With vdW-DF2, we obtain for tetragonal SrHfCuAs₂ (space group I-4m2) a density of states within about 0.2 eV of the Fermi level of 0.810 states/eV per atom.
With GGA-PBEsol, we obtain for rhombohedral CuAlTe₂ (space group R-3m) an energy of formation of -0.1 eV/atom.